r2SCAN on r2SCAN+rVV10 geometries run on α-Al2O3 (0001) (hydroxylated, bridging OH: 15.3 nm⁻²), N atom (bonded to 2 C and Al; accepting an H bond from O; one of 3 alike) of intact adsorbed Al(NMe2)3, adsorbed at an areal density of 0.73/nm² finished: Bader charge of N (ground state) = -1.46 e, Bader charge of N (with the core hole, counting its charge) = -1.29 e, adsorbate's gain of Bader electrons with the core hole (which overstates the charge transfer) = 0.13, range of the initial-state N 1s shifts over the like atoms (highest less lowest) = 0.50 eV
RPBE//rev-vdW-DF2 run on reaction SiCl3OC(CH3)(CHC(CH3)(O))* → acac* + SiCl3* on Sc/Si-terminated ScSi(010) (axes c < a < b), acac: acetylacetonate (remark: not checked against measurements; a lower, chelated state may have been missed) finished: reaction energy (each species adsorbed separately) = -1.76 eV
HSE06//r2SCAN+rVV10 run on initially clean TiO2-terminated tetragonal SrTiO3(001) slab with 2.5 HBr per square nanometre adsorbed, lateral cell area of 1.21 nm² (remark: a rebuilt layer, which a real surface needn't reach) finished: highest occupied level of the slab's upper half (relative to vacuum) = -7.74 eV, lowest unoccupied level of the slab's upper half (relative to vacuum) = -4.46 eV
r2SCAN meta-GGA run on amorphous In-Zn oxide (In:Zn = 1:5), O atom (bonded to 4 Zn; 3.21 Å from the defect) at an O vacancy (charge 0; the missing O was bonded to 1 In and 3 Zn; nearest metals Zn at 1.7 Å, In at 1.8 Å, Zn at 2.1 Å, Zn at 2.2 Å and Zn at 3.2 Å) (remark: such values missed their lab check; a learned potential made the glass; includes a lasting rearrangement of the glass) finished: quadrupole coupling C_Q of ¹⁷O = 1.47 MHz, field-gradient asymmetry η = 0.31
PBEsol with a finer k-mesh on r2SCAN+rVV10 geometries run on wurtzite Zn0.67Mg0.33O(0001) capacitor with short-circuited W(110) electrodes, 8 ML (cation planes), zigzag-chain ordering of the minority cation, bcc W coherently strained to the film, one domain (remark: the same calculation in r2SCAN+rVV10 missed its lab check; the electrode is strained by up to 5.7%; an interface reacted; carriers spilled into the film in r2SCAN+rVV10, so barriers and fields reflect a pinned band edge, not the interface; includes any change in the interface's bonding) finished: change in the electron barrier on polarization switching (pointing away from the electrode minus toward it) = -0.61 eV
PBEsol ΔSCF on r2SCAN+rVV10 geometries run on Ge(100)-(2×1) with every dimer capped by one OH and one H, the OH groups aligned on one side of the row, Mg atom (in C5H5Mg; bonded to 5 C, and to 2 O of the surface) of the adsorbed product of the step O-H* + MgCp2 → O-Mg(C5H5)* + CpH, adsorbed at an areal density of 0.78/nm² (remark: not checked against measurements; the product may have lower forms) finished: core-level Mg 2p3/2 binding-energy shift (relative to Mg bonded to 10 C in gaseous MgCp2) = -1.58 eV
LAK on r2SCAN geometries run on amorphous indium gallium zinc oxide with an atomic ratio of In:Ga:Zn = 3:1:1, O atom (bonded to 3 In; to 2 In and 1 Zn without the defect; 2.13 Å from the defect) at interstitial H (charge -1; as H on metal; nearest metals Zn at 1.6 Å, In at 1.9 Å, In at 3.0 Å, In at 3.4 Å and In at 3.5 Å) (remark: such values missed their lab check; a learned potential made the glass; usually not the lowest form at this charge) finished: quadrupole coupling C_Q of ¹⁷O = 4.03 MHz
r2SCAN on r2SCAN+rVV10 geometries run on Si(100)-(2×1) with every dimer capped by one OH and one H, the OH groups aligned on one side of the row, O atom (in C4H12O4Ti; bonded to C and Ti; one of 2 alike) of reacted Ti(OMe)4 (turned into C4H13O5Ti (with OH from the slab, on Si)), adsorbed at an areal density of 0.85/nm² (remark: the surface is metastable, as it has a lower form; other products may be lower) finished: Bader charge of O (ground state) = -1.13 e, Bader charge of O (with the core hole, counting its charge) = -0.68 e, adsorbate's gain of Bader electrons with the core hole (which overstates the charge transfer) = 0.19, range of the initial-state O 1s shifts over the like atoms (highest less lowest) = 0.14 eV
RPBE//rev-vdW-DF2 run on AlCl2 on Al-terminated NiAl(100) (remark: the same calculation in rev-vdW-DF2 missed its lab check) finished: formation energy (against Al(s), HCl(g) and H2(g)) = -3.15 eV
r2SCAN+rVV10 run on wurtzite GaN co-doped with Sr (4.17% of cation sites) and Sn (4.17% of cation sites), zero stress, single Ga44Sr2Sn2N48 SQS, homogeneous polarization switching via the nonpolar h-BN-like phase finished: volume per cation site (at the transition state) = 23.09 Å³, c/a ratio (at the transition state) = 1.412, theoretical band gap (at the transition state) = 1.56 eV
r2SCAN+rVV10 run on atomic bromine (one atom) on free-standing perfect graphene, where the atom lands (remark: within the noise) finished: harmonic wavenumber of the guest with the sheet held still (highest mode) = 67 cm-1, harmonic wavenumber of the guest with the sheet held still (2nd highest mode) = 24 cm-1, harmonic wavenumber of the guest with the sheet held still (3rd highest mode) = 19 cm-1
transition-state theory on r2SCAN+rVV10 run on amorphous phase of GeSe, one H2 molecule, at the migration bottleneck of one glass model, centred 2.4 Å from the nearest atom before gas insertion, tightest contact 2.49 Å from guest H to host Se (remark: not checked against measurements; a learned potential made the glass; the top is approximate, as no saddle converged; uncertain by an order of magnitude or more; a real film may be far more permeable) finished: log10 of the permeability in mol/(m s Pa) (that cell's, dilute gas, 25 °C) = -19.0, log10 of the permeability in mol/(m s Pa) (that cell's, dilute gas, 200 °C) = -16.8, log10 of the permeability in mol/(m s Pa) (that cell's, dilute gas, 400 °C) = -15.6
HSE06 (partly with r2SCAN force constants) + T-matrix and Boltzmann transport run on wurtzite aluminium nitride [P63mc], point defect Ni_Al, charge state -1, 2 unpaired electrons, free-carrier scattering neglected, defect concentration 1 × 10²⁰ cm⁻³, directionally averaged (remark: the same calculation in r2SCAN missed its lab check on dopants that give free carriers; leaves out scattering by the defect's spin or reorientation; from a small supercell, whose images affect the defect strongly; the force constants are rough) finished: lattice thermal conductivity at 300 K (with only the defect's mass change) = 218 W/(m K)
r2SCAN meta-GGA run on amorphous indium gallium zinc oxide with an atomic ratio of In:Ga:Zn = 3:2:1, O atom (bonded to 3 Ga; 1.75 Å from the defect) at interstitial H (charge +1; as a hydroxyl; nearest metals Ga at 2.4 Å, In at 2.6 Å, Ga at 2.7 Å, Ga at 3.1 Å and Ga at 3.2 Å) (remark: not checked against measurements; a learned potential made the glass; includes a lasting rearrangement of the glass; without the cell's charged background, about 0.2 eV higher per unit of positive charge; with the core hole its sign may differ) finished: initial-state O 1s binding-energy shift (relative to its element's mean in the defect-free film) = 0.69 eV, initial-state O 1s binding-energy shift (relative to the same atom without the defect) = 0.26 eV
r2SCAN+rVV10//rev-vdW-DF2 run on Si2H6* dissociation to 2 SiH3* on the Si termination of TaSi2(10-12), precovered with 15.7 F per nm², simulation cell of 1.53 nm² in the surface plane (remark: the same calculation in rev-vdW-DF2 missed its lab check on clean surfaces' barriers; the surface itself rearranges; the layer rearranges into a lower form than its reference; it may split as it lands; the layer has a lower arrangement that the search missed; the barrier may be too high, as the path starts above the reactants' lowest state; counts from the reactant's rearranged layer; the top may be too high, as its layer is in a higher form than the reactant's; the search may have missed a lower arrangement of the layer; may include a further rebuilding of the surface; a lower path, on which other bonds change too, may exist) finished: activation barrier from the adsorbed reactant = 1.76 eV
r2SCAN meta-GGA run on rhombohedral germanium monotelluride [R3m], polar rhombohedral structure, in compression along [10-10], other stresses relaxed (remark: past the first instability in r2SCAN) finished: distance between the Ge-Te neighbours that the load stretches most (at 20% compressive strain) = 3.954 Å, distance between the Ge-Te neighbours that the load stretches most (at 21% compressive strain) = 3.917 Å, distance between the Ge-Te neighbours that the load stretches most (at 21.7% compressive strain) = 3.903 Å, distance between the Ge-Te neighbours that the load stretches most (at 22% compressive strain) = 3.870 Å, distance between the Ge-Te neighbours that the load stretches most (at 22.5% compressive strain) = 3.821 Å, distance between the Ge-Te neighbours that the load stretches most (at 23% compressive strain) = 3.782 Å
HSE06 hybrid DFT run on rhombohedral yttrium oxide fluoride [R-3m], point defect Pd_i (remark: a lower state may be missing; this method missed its lab check on levels) finished: zero phonon line (electron capture at charge +1) = 3.33 eV, relaxation energy (electron capture at charge +1) = 1.16 eV, mean phonon energy (electron capture at charge +1) = 59 meV, lower bound on the Huang Rhys factor (electron capture at charge +1) = 19.9, classical barrier to nonradiative capture (electron capture at charge +1) = 1.01 eV, emission peak if radiative (electron capture at charge +1) = 2.17 eV
LAK on r2SCAN geometries run on amorphous indium gallium zinc oxide with an atomic ratio of In:Ga:Zn = 1:4:1, In atom (bonded to 6 O; 3.66 Å from the defect) at an O vacancy (charge 0; the missing O was bonded to 2 Ga and 1 Zn; nearest metals Ga at 1.5 Å, Ga at 1.6 Å, Zn at 2.2 Å, Zn at 3.6 Å and Zn at 3.6 Å) (remark: such values missed their lab check, which had only other elements; a learned potential made the glass) finished: quadrupole coupling C_Q of ¹¹⁵In = -100 MHz
r2SCAN+rVV10 on r2SCAN geometries run on clean TiN(100), one impact of a neutral 25 eV Kr atom, incident along the normal, aimed at a point 0.1 Å from the highest Ti atom, on a line that passes 0.10 Å from Ti 0.2 Å below the top and 0.10 Å from N 2.2 Å below the top, slab at 0 K, at the moment of the greatest force on the projectile (remark: not checked against measurements; one trajectory, not a mean) finished: potential energy (relative to the slab at rest and the projectile far away) = 11.69 eV
LAK on r2SCAN geometries run on low-density amorphous structure of InGaZnO4 at 4.75 grams per cubic centimetre, O atom (bonded to 1 Ga and 2 Zn; 3.96 Å from the defect) at interstitial H (charge -1; as a hydroxyl; nearest metals In at 2.5 Å, Zn at 2.7 Å, Zn at 2.7 Å, In at 3.6 Å and Ga at 3.6 Å) (remark: such values missed their lab check; a learned potential made the glass; metals trap two of the electrons, and in HSE06 such forms are almost never as stable as charge +1) finished: quadrupole coupling C_Q of ¹⁷O = 4.23 MHz
r2SCAN meta-GGA run on molybdenum [Im-3m], ordered alloy with cadmium at a site fraction x = 1/16 on the molybdenum sublattice, uncharged Mo15Cd ordered cell, symmetry Pm-3m, pulled along [100] under uniaxial stress finished: strain energy (at 1% tensile strain) = 1.6 meV/atom, strain energy (at 2.5% tensile strain) = 9.5 meV/atom, strain energy (at 5% tensile strain) = 35.8 meV/atom, strain energy (at 7.5% tensile strain) = 75.2 meV/atom, strain energy (at 10% tensile strain) = 124.0 meV/atom, strain energy (at 11.2% tensile strain) = 150.4 meV/atom
transition-state theory with Eckart tunneling on PW6B95-D3(BJ)//ωB97X-D3(BJ) run on gas-phase oxidative addition CuCp + HCl → CuHCpCl (remark: the same calculation in ωB97M-V missed its lab check on rates; needs a change of spin, so may be far slower; may be far slower at low pressure; a path in another spin may be far faster) finished: log10 of the rate constant in cm³ molecule⁻¹ s⁻¹ (100 °C, triplet path, high-pressure limit) = -31.2, log10 of the rate constant in cm³ molecule⁻¹ s⁻¹ (200 °C, triplet path, high-pressure limit) = -27.0, log10 of the rate constant in cm³ molecule⁻¹ s⁻¹ (300 °C, triplet path, high-pressure limit) = -24.3, log10 of the rate constant in cm³ molecule⁻¹ s⁻¹ (400 °C, triplet path, high-pressure limit) = -22.3
ωB97M-V/SMD//B3LYP-D4 run on aqueous oxidation of the Si-H bond of Si-H at a corner of a ten-atom cage cut from silicon and capped with H, as on a (111) face (a cluster model of silicon) by peracetic acid with HF, one-step oxidation by 1 molar preassociated etchant with 3 added explicit waters (remark: this method missed its lab check) finished: gas-phase electronic part of the Gibbs energy barrier at 25 °C = 92.5 kJ/mol, continuum solvation part of the Gibbs energy barrier at 25 °C = -5.4 kJ/mol, zero-point part of the Gibbs energy barrier at 25 °C = -5.7 kJ/mol, thermal enthalpy part of the Gibbs energy barrier at 25 °C = 3.4 kJ/mol, entropic (-TΔS) part of the Gibbs energy barrier at 25 °C = 50.0 kJ/mol
r2SCAN meta-GGA run on hexagonal carborundum [P63mc], Si primary knock-on atom (PKA), 4H stacking, 192-atom box at 0 K, single recoil event with 61.6 eV transferred to an atom bound to 4 carbon atoms on one of the crystallographically distinct sites, knock-on direction tilted about 3° from [0001] and 3° from aiming at a bonded neighbour, with the C atom 1.9 Å ahead lying 0.1 Å off the recoil line (remark: not checked against measurements) finished: energy stored in the relaxed damage = 5.95 eV
HSE06 on r2SCAN geometries run on a-InGaO (In:Ga = 1:5), Ga atom (bonded to 5 O; to 4 O without the defect; 4.00 Å from the defect) at interstitial H (charge +1; as a hydroxyl; nearest metals Ga at 2.4 Å, Ga at 2.5 Å, Ga at 2.9 Å, In at 3.0 Å and Ga at 3.1 Å) (remark: such values missed their lab check; a learned potential made the glass; includes a lasting rearrangement of the glass) finished: quadrupole coupling C_Q of ⁷¹Ga = -21.2 MHz
r2SCAN+rVV10 run on dangling bond on oxygen bridging two hafnium atoms, with hydrogen introduced, near the interface of an amorphous HfO2 film on a single layer of MoS2, 1.2 Å from interface 2 on the amorphous HfO2 side (remark: one site in one model; a lower structure may be missing; not checked against measurements) finished: passivation reaction energy (negative if exothermic) exchanging atoms with H2 molecules (Fermi level at mid-gap of monolayer MoS2) = -1.70 eV
DFT (PBEsol) run on amorphous SiO2 with 4.1 OH/nm², band of the Si-O stretch of OH bonded to Si (the lower in wavenumber of 2 such; 2 modes per cell) at the reacting site after the step O-H* + SiMe3(OEt) → O-SiMe2(OEt)* + CH4, lateral cell size 1.5 nm² (remark: such values missed their lab check in r2SCAN+rVV10; one small patch, and a learned potential made the glass; the product may have lower forms) finished: harmonic wavenumber (intensity-weighted mean) = 941 cm-1
binary-encounter-Bethe (BEB) theory on G0W0 levels//ωB97X-D3(BJ) run on gaseous Ti(SiH3)(OMe)3, name: trimethoxo(silyl)titanium (remark: not checked against measurements) finished: peak total electron-impact ionization cross section = 23.3 Å², electron energy at the peak of the ionization cross section = 76 eV
rev-vdW-DF2 run on CC(O)CHC(CF)O on η2-CuAl(001) with mixed Al/Cu termination (cell axes ordered b < c < a) (remark: the surface itself rearranges; some starts fell apart, so it may be short-lived) finished: net Bader charge on the adsorbate = -4.06 e, work function change on adsorption (one adsorbate per 1.23 nm²) = 0.69 eV, highest harmonic wavenumber of the adsorbate = 3076 cm-1
HSE06 on r2SCAN geometries run on InGaZnO4 (R3m) with Y on 11.1% of the Ga sites (1.4×10²¹ cm⁻³), crystal with Ga and Zn in separate layers, periodic array of neutral dopants, at the undoped r2SCAN lattice, no spin-orbit coupling (remark: not checked against measurements) finished: number of free carriers per dopant in the host's bands = 0.00, theoretical band gap of the undoped host = 2.995 eV, theoretical gap between the doped cell's filled and empty bands (at the sampled k-points) = 3.099 eV
LAK on r2SCAN geometries run on a-GaZnO (Ga:Zn = 2:1), 96 O atoms, quenched, defect-free, sample ID 6 (remark: such values missed their lab check; a learned potential made the glass) finished: mean size of the quadrupole coupling C_Q of ¹⁷O (over all) = 4.50 MHz, mean size of the quadrupole coupling C_Q of ¹⁷O (over the 80 bonded to 3 metals) = 4.83 MHz, mean size of the quadrupole coupling C_Q of ¹⁷O (over the 14 bonded to 4 metals) = 2.66 MHz
PBE0-D3(BJ)/SMD//B3LYP-D4 run on aqueous cleavage of the Si-O bond of Si(OH)3-OB(OH)3⁻ (a cluster model of borosilicate glass) by H3PO4 with H3O⁺, 3 additional explicit waters, 1 M preassociated etchant, second alternative path, associative mechanism (remark: this method missed its lab check) finished: Gibbs energy barrier at 25 °C (largest rise from the reactants or any minimum reached first) = 58.6 kJ/mol